Calculated properties

[r2SCAN+rVV10] Sr2BeN2 (space group I4/mmm): net magnetic moment μ = 0.00 μB/atom
[DFT-r2SCAN] ThVB4 (space group Cmmm): bulk modulus K = 210 GPa
[DFT-HSE06] WOBr3 (space group P21/c): theoretical direct band gap = 1.25 eV
[r2SCAN+rVV10] Rb2H2TeSe (space group Pm): formation energy per atom = -0.73 eV per atom